Calculated properties

a-TiO2 with an OH site density of 4.1 sites/nm², tetrakis(dimethylamido)titanium adsorbed on a full inhibitor layer of butanethiol (bound by BuSH + OH* → C4H9S* + H2O; 2.7 per nm²), lateral cell area 1.46 nm², under 10 Pa of gas | transition-state theory on optB88-vdW//r²SCAN+rVV10 (remark: not checked against measurements; one patch of a glass that a learned potential made; with estimated vibrations) | log₁₀ of the equilibrium fractional surface coverage of the undissociated molecule at 250 °C, reactions excluded -5.6
two-atom system of uncharged Kr and Ir in free space, lowest-energy spin-unrestricted solution found | scalar-relativistic r²SCAN | expectation value of the total spin-squared operator S² at r = 0.8 Å 0.75 | expectation value of the total spin-squared operator S² at r = 0.9 Å 0.75 | expectation value of the total spin-squared operator S² at r = 1 Å 0.75 | expectation value of the total spin-squared operator S² at r = 1.1 Å 0.75 | expectation value of the total spin-squared operator S² at r = 1.2 Å 0.75 | expectation value of the total spin-squared operator S² at r = 1.3 Å 0.76
gas-phase dissociative ionization e⁻ + GeF4(PMe3) → GeF3(PMe3) + F⁺ + 2 e⁻ | PBE0-D3(BJ)//ωB97X-D3(BJ) (remark: not checked against measurements) | thermodynamic threshold energy at 0 K 22.46 eV
self-standing CeO2(111) film of 5 cationic layers derived from the bulk Fm-3m fluorite structure, bare surfaces | r²SCAN+rVV10 (remark: the same calculation in HSE06 missed its lab check; the k-mesh can miss a band edge) | ionization energy from the bulk VBM averaged over both surfaces 6.67 eV
amorphous SiO2 with 4.1 OH per nm², reaction [C4H12NSi]* + Ru(acac)2(CO)2 → [C4H12NSi]Ru(acac)2(CO)* + CO (Ru(acac)2(CO)2 = bis(acetylacetonato)dicarbonylruthenium) at a full inhibitor layer of bis(dimethylamino)dimethylsilane (bound by SiMe2(NMe2)2 + H* → SiC4H12N* + C2H7N; 2.1 per nm²), less one molecule per cell,, 1.45 nm² cell, gas at 10 Pa | transition-state theory on r²SCAN+rVV10 (remark: not checked against measurements; one patch of a glass that a learned potential made; the reference layer relaxed to a lower form; the slab has a lower form; with estimated vibrations) | log10 of the forward prefactor in s⁻¹ at 250 °C, with the adsorbed state as the initial state 11.7 | common logarithm of the forward reaction rate coefficient (per second, from the adsorbed state) at 250 °C -10.9
amorphous InGaZnO4 of low density (5.53 g/cm³), Zn atom (with a share of the trapped electrons; neighbours O at 2.01, 2.01 and 2.06 Å; nearest metal Ga at 2.51 Å; 1.76 Å from the defect) at an O vacancy (charge 0; the missing O was bonded to 1 In, 2 Ga and 1 Zn; nearest metals Ga at 1.7 Å, Zn at 1.8 Å, In at 2.4 Å, Ga at 2.5 Å and Ga at 3.4 Å) | HSE06 ΔSCF on r²SCAN geometries (remark: not checked against measurements; a learned potential made the glass) | Zn 2p XPS binding energy shift vs. the mean over Zn atoms in the defect-free film -0.24 eV
Ge on P's site in free-standing monolayer phosphorene | r²SCAN+rVV10 (remark: such values missed their lab check) | acceptor ionization energy (0/−) 0.58 eV | (0/−) charge transition level below the CBM 0.45 eV | (0/-1) transition level referenced to vacuum -4.61 eV
gas-phase protolysis Cu(hfac)(vtms) + HCl → Cu(vtms)Cl + Hhfac, Hhfac: hexafluoroacetylacetone (enol), hfac: hexafluoroacetylacetonate, vtms: vinyltrimethylsilane, SiC5H12 | ωB97M-V//ωB97X-D3(BJ) | Eckart-barrier tunneling enhancement factor at the highest saddle point at 100 °C 1 | Eckart-barrier tunneling enhancement factor at the highest saddle point at 200 °C 1 | Eckart-barrier tunneling enhancement factor at the highest saddle point at 300 °C 1 | Eckart-barrier tunneling enhancement factor at the highest saddle point at 400 °C 1
m-hafnium(IV) oxide, Sc–H complex (Sc_Hf–H_i), charge 0, C1 symmetry, local vibrational mode: the 3rd highest of 3, a bend or wag of H across its bond to O | PBEsol at r²SCAN's lattice (remark: may lie within the host's longitudinal optical band) | vibrational frequency in the harmonic approximation 893 cm⁻¹
nickel monosilicide (NiSi) (Pnma, #62), MnP-type phase, lattice parameters b < a < c, shear deformation in the (101)[010] system with relaxation of the other stresses | r²SCAN (remark: past the peak, where the crystal may have given way) | strain normal to the shear plane at 11.8% shear strain 2.8 %
reaction H2O* + Cl* → HCl* + OH* on Al-terminated Al3Ta(110) | RPBE//rev-vdW-DF2 (remark: not checked against measurements) | surface reaction energy ΔE, each adsorbate in its own cell 0.42 eV
amorphous In-Ga-Zn-O (In:Ga:Zn = 1:3:6), Ga atom (neighbours O at 1.85, 1.92 and 1.92 Å; H at 1.56 Å; nearest metal Zn at 2.82 Å; 1.56 Å from the defect) at an O vacancy holding one H (charge -1; as H on metal; the missing O was bonded to 1 Ga and 3 Zn; nearest metals Ga at 1.7 Å, Zn at 2.0 Å, Zn at 2.7 Å, Zn at 3.1 Å and Zn at 3.2 Å) | r²SCAN (remark: not checked against measurements; a learned potential made the glass; it may ionize in a larger cell; metals trap two of the electrons, and in HSE06 such forms are almost never as stable as charge +1; without the cell's charged background, about 0.2 eV higher per unit of positive charge; with the core hole its sign may differ) | initial-state Ga 1s core-level shift (CLS) from the mean Ga binding energy in the defect-free film 0.44 eV | Ga 1s BE shift (initial state only, same atom, defective minus pristine) 0.13 eV